Calculated properties

monoclinic hafnium dioxide, Re on the Hf site, spin state with total moment 3 μB for defect charge 0 and 2 μB for defect charge -1
functional: r2SCAN
remark: the host also self-traps holes; such energies were too low in their lab check
vertical PL energy, valence band hole captured by the defect at q = -1: 3.15 eV